Within r2SCAN, Zr5Ni6Sn5 [I-4m2] is found to have an E_form of -0.67 eV/atom. Within r2SCAN, TaZr3N2 [#63] is found to have an E_form of -1.26 eV/atom. Tc4Zr5 [#217] was studied in r2SCAN, where its E_form equals -0.37 eV/atom. Within rev-vdW-DF2, MoTiTe [#129] is found to have an E_form of -0.37 eV/atom. Within r2SCAN, La3O [I4/mmm] (no spin) is found to have an E_form of -1.48 eV/atom. Li2Cs3GeAsP2 [#21] was studied in rev-vdW-DF2, where its E_form equals -0.52 eV/atom. ZnLa2O2Te2 [#137] was studied in r2SCANh, where its E_form equals -2.55 eV/atom. Within HSEsol, ZnSiB2O6 [#148] is found to have an E_form of -2.46 eV/atom. Within r2SCAN, SrYCu4 [C2/m] is found to have an E_form of -0.11 eV/atom. Ga2ZnNi3 [#187] was studied in r2SCAN, where its E_form equals -0.31 eV/atom. InCs3I4 [#229] was studied in r2SCAN+rVV10, where its E_form equals -1.44 eV/atom. OsAsP [#31] was studied in r2SCAN, where its E_form equals -0.44 eV/atom. Within r2SCAN, Ca6AlP5 [P63/mcm] is found to have an E_form of -1.25 eV/atom. Pd2Rh3Nb [#164] was studied in r2SCAN, where its E_form equals -0.37 eV/atom. Within r2SCAN, RbNa2 [Fd-3m] is found to have an E_form of 0.00 eV/atom. ThCeO4 [#141] was studied in HSE06, where its E_form equals -3.74 eV/atom. Within r2SCAN+rVV10, InNaP2S6 [#146] is found to have an E_form of -0.66 eV/atom. LaCsTe2 [#166] was studied in r2SCAN+rVV10, where its E_form equals -1.76 eV/atom. CuAu4Be [P4/mmm] was studied in r2SCAN, where its E_form equals -0.08 eV/atom. Within r2SCAN, W5RuOsIr5 [P2/m] is found to have an E_form of -0.24 eV/atom. AlNbScLi [#216] was studied in r2SCAN, where its E_form equals 0.00 eV/atom. L21 AlPd2Sc was studied in r2SCAN, where its E_form equals -0.96 eV/atom. Within r2SCAN, RhNi2Si6 [#65] is found to have an E_form of -0.23 eV/atom. Within r2SCAN+U, NiCr2O4 [R-3m] is found to have an E_form of -2.03 eV/atom. In the lab, NiCr2O4 (phase not stated) shows a formation enthalpy of -2.0617 eV/atom (298 K).